- M-phase (P21/c) Hf0.5Zr0.5O2 (111) film with 6 layers of metal ions and vacuum on both sides, plane-by-plane Hf–Zr alternation, no passivation, Gd_Hf ×2 and V_O ×1 per 49 Å², dopants in the outermost cation plane: LDA on r2SCAN+rVV10 geometries (remark: the same calculation in r2SCAN+rVV10 missed its lab check) energy change on dopant segregation from the film center (negative if energetically preferred) -1.026 eV per Gd